Computed values

1. AuCa₃ (Cmcm, orthorhombic): DFT (r2SCAN) (remark: metallic, and in good metals electrons carry most of the heat) B/G 2.50, longitudinal sound velocity vL 3.20 km/s, shear wave velocity 1.63 km/s, vm 1.83 km/s, TD 170 K, theoretical minimum κL 0.35 W m-1 K-1
2. Sr₃Sb₄ (Fdd2, orthorhombic): r2SCAN+rVV10 B/G 1.75, longitudinal sound velocity vL 3.42 km/s, shear wave velocity 1.95 km/s, vm 2.17 km/s, TD 198 K, theoretical minimum κL 0.38 W m-1 K-1
3. Co₃Zr₂Sc (P3̄m1, trigonal): DFT (r2SCAN) (remark: metallic, and in good metals electrons carry most of the heat) B/G 1.75, longitudinal sound velocity vL 5.68 km/s, shear wave velocity 3.23 km/s, vm 3.59 km/s, TD 423 K, theoretical minimum κL 1.1 W m-1 K-1
4. SnPdGe (F4̄3m, cubic): DFT (r2SCAN) (remark: metallic, and in good metals electrons carry most of the heat) B/G 5.97, longitudinal sound velocity vL 3.89 km/s, shear wave velocity 1.44 km/s, vm 1.64 km/s, TD 178 K, theoretical minimum κL 0.50 W m-1 K-1
5. Al₃Ni₂Ca₂ (C2/m, monoclinic): DFT (r2SCAN) (remark: metallic, and in good metals electrons carry most of the heat) B/G 1.58, longitudinal sound velocity vL 6.09 km/s, shear wave velocity 3.57 km/s, vm 3.95 km/s, TD 443 K, theoretical minimum κL 1.0 W m-1 K-1
6. Ga₂TeS₂ (I4₁md, tetragonal): r2SCAN+rVV10 B/G 1.37, longitudinal sound velocity vL 3.85 km/s, shear wave velocity 2.34 km/s, vm 2.59 km/s, TD 262 K, theoretical minimum κL 0.55 W m-1 K-1
7. VCu₂KSe₄ (Ama2, orthorhombic): DFT (r2SCAN) B/G 2.28, longitudinal sound velocity vL 2.91 km/s, shear wave velocity 1.53 km/s, vm 1.71 km/s, TD 175 K, theoretical minimum κL 0.39 W m-1 K-1
8. SrGe(BO3)2 (R-3): DFT (r2SCAN) B/G 2.10, longitudinal sound velocity vL 7.12 km/s, shear wave velocity 3.84 km/s, vm 4.28 km/s, TD 577 K, theoretical minimum κL 1.7 W m-1 K-1
9. Sn₄Zn₂Sr₃ (C2/m, monoclinic): DFT (r2SCAN) (remark: metallic, and in good metals electrons carry most of the heat) B/G 1.45, longitudinal sound velocity vL 3.82 km/s, shear wave velocity 2.29 km/s, vm 2.53 km/s, TD 244 K, theoretical minimum κL 0.49 W m-1 K-1
10. WNb₂TaSe₈ (Imm2, orthorhombic): r2SCAN+rVV10 B/G 1.68, longitudinal sound velocity vL 3.34 km/s, shear wave velocity 1.93 km/s, vm 2.14 km/s, TD 228 K, theoretical minimum κL 0.51 W m-1 K-1
11. Sc2Bi (I4/mmm): DFT (r2SCAN) (remark: metallic, and in good metals electrons carry most of the heat) B/G 2.47, longitudinal sound velocity vL 3.88 km/s, shear wave velocity 1.99 km/s, vm 2.23 km/s, TD 227 K, theoretical minimum κL 0.51 W m-1 K-1
12. InTeI (P21/c): r2SCAN+rVV10 B/G 2.23, longitudinal sound velocity vL 2.16 km/s, shear wave velocity 1.14 km/s, vm 1.28 km/s, TD 112 K, theoretical minimum κL 0.21 W m-1 K-1
13. Al₂FeTi₄O (P3̄m1, trigonal): DFT (r2SCAN) (remark: metallic, and in good metals electrons carry most of the heat) B/G 2.30, longitudinal sound velocity vL 6.76 km/s, shear wave velocity 3.55 km/s, vm 3.97 km/s, TD 489 K, theoretical minimum κL 1.3 W m-1 K-1
14. GaMgAgTe₃ (Cm, monoclinic): r2SCAN+rVV10 B/G 3.13, longitudinal sound velocity vL 3.49 km/s, shear wave velocity 1.65 km/s, vm 1.86 km/s, TD 176 K, theoretical minimum κL 0.38 W m-1 K-1
15. AgCuSr₂N (P4/mmm, tetragonal): DFT (r2SCAN) (remark: metallic, and in good metals electrons carry most of the heat) B/G 1.89, longitudinal sound velocity vL 4.27 km/s, shear wave velocity 2.38 km/s, vm 2.65 km/s, TD 283 K, theoretical minimum κL 0.65 W m-1 K-1
16. MoZrCa₂O₆ (P2₁/c, monoclinic): r2SCAN+U B/G 1.94, longitudinal sound velocity vL 7.70 km/s, shear wave velocity 4.26 km/s, vm 4.74 km/s, TD 609 K, theoretical minimum κL 1.7 W m-1 K-1
17. δ-GeS2 (I41/acd): r2SCAN+rVV10 B/G 1.42, longitudinal sound velocity vL 3.33 km/s, shear wave velocity 2.01 km/s, vm 2.22 km/s, TD 230 K, theoretical minimum κL 0.49 W m-1 K-1 [expt.: GeS2 (amorphous): Debye temperature 170 K (low-temperature limit)]
18. ScAuSi (P63mc): DFT (r2SCAN) (remark: metallic, and in good metals electrons carry most of the heat) B/G 1.93, longitudinal sound velocity vL 4.98 km/s, shear wave velocity 2.76 km/s, vm 3.07 km/s, TD 350 K, theoretical minimum κL 0.86 W m-1 K-1
19. Zn₄B₆O₁₂Te (I4̄3m, cubic): DFT (r2SCAN) B/G 2.16, longitudinal sound velocity vL 8.16 km/s, shear wave velocity 4.37 km/s, vm 4.88 km/s, TD 672 K, theoretical minimum κL 2.0 W m-1 K-1
20. Ni₅LaSi₂ (Immm, orthorhombic): DFT (r2SCAN) (remark: metallic, and in good metals electrons carry most of the heat) B/G 2.17, longitudinal sound velocity vL 5.65 km/s, shear wave velocity 3.02 km/s, vm 3.37 km/s, TD 418 K, theoretical minimum κL 1.1 W m-1 K-1
21. CdPd3O4 (Pm-3n): DFT (r2SCAN) B/G 4.11, longitudinal sound velocity vL 5.45 km/s, shear wave velocity 2.33 km/s, vm 2.64 km/s, TD 344 K, theoretical minimum κL 1.1 W m-1 K-1
22. MoW₃Se₄S₄ (P3m1, trigonal): r2SCAN+rVV10 B/G 1.40, longitudinal sound velocity vL 3.74 km/s, shear wave velocity 2.26 km/s, vm 2.50 km/s, TD 278 K, theoretical minimum κL 0.64 W m-1 K-1
23. ordered Y₂Se₀.₂₅S₀.₇₅ (R3̄m, rhombohedral): r2SCAN+rVV10 (remark: metallic, and in good metals electrons carry most of the heat) B/G 2.30, longitudinal sound velocity vL 4.65 km/s, shear wave velocity 2.44 km/s, vm 2.73 km/s, TD 273 K, theoretical minimum κL 0.60 W m-1 K-1
24. Y4Rh3Zn (Pmmm): DFT (r2SCAN) (remark: metallic, and in good metals electrons carry most of the heat) B/G 2.45, longitudinal sound velocity vL 4.59 km/s, shear wave velocity 2.36 km/s, vm 2.64 km/s, TD 287 K, theoretical minimum κL 0.69 W m-1 K-1
25. LaYAgGa (F-43m): DFT (r2SCAN) (remark: metallic, and in good metals electrons carry most of the heat) B/G 2.48, longitudinal sound velocity vL 3.83 km/s, shear wave velocity 1.96 km/s, vm 2.20 km/s, TD 222 K, theoretical minimum κL 0.50 W m-1 K-1
26. GaIr₅Sc₄ (P4/mmm, tetragonal): DFT (r2SCAN) (remark: metallic, and in good metals electrons carry most of the heat) B/G 2.47, longitudinal sound velocity vL 4.84 km/s, shear wave velocity 2.48 km/s, vm 2.78 km/s, TD 328 K, theoretical minimum κL 0.86 W m-1 K-1
27. Rb3V3O8 (P-3m1): r2SCAN+U B/G 2.12, longitudinal sound velocity vL 4.96 km/s, shear wave velocity 2.67 km/s, vm 2.98 km/s, TD 354 K, theoretical minimum κL 0.91 W m-1 K-1
28. hexagonal Li2O2 (P63/mmc): DFT (r2SCAN) B/G 1.42, longitudinal sound velocity vL 8.12 km/s, shear wave velocity 4.90 km/s, vm 5.41 km/s, TD 807 K, theoretical minimum κL 2.5 W m-1 K-1
29. Co₂CsS₂ (I4/mmm, tetragonal): DFT (r2SCAN) (remark: metallic, and in good metals electrons carry most of the heat) B/G 1.63, longitudinal sound velocity vL 4.22 km/s, shear wave velocity 2.45 km/s, vm 2.72 km/s, TD 295 K, theoretical minimum κL 0.67 W m-1 K-1
30. BaSrMg2Sn2 (P-3m1): DFT (r2SCAN) (remark: metallic, and in good metals electrons carry most of the heat) B/G 1.38, longitudinal sound velocity vL 3.65 km/s, shear wave velocity 2.22 km/s, vm 2.45 km/s, TD 229 K, theoretical minimum κL 0.44 W m-1 K-1
31. In₈NiCa₂ (P4/mmm, tetragonal): DFT (r2SCAN) (remark: metallic, and in good metals electrons carry most of the heat) B/G 1.88, longitudinal sound velocity vL 3.62 km/s, shear wave velocity 2.02 km/s, vm 2.25 km/s, TD 233 K, theoretical minimum κL 0.52 W m-1 K-1
32. Mo₃Ti₅ (Pmm2, orthorhombic): DFT (r2SCAN) (remark: metallic, and in good metals electrons carry most of the heat) B/G 6.24, longitudinal sound velocity vL 5.21 km/s, shear wave velocity 1.89 km/s, vm 2.15 km/s, TD 252 K, theoretical minimum κL 0.78 W m-1 K-1